EuH2 (P63/mmc, hexagonal) was studied in r2SCAN meta-GGA, where its density of states at the Fermi level equals 0.065 per eV per atom. Within r2SCAN meta-GGA, Mg8Pd2Si (C2/m) is found to have a density of states at the Fermi level of 0.32 per eV per atom.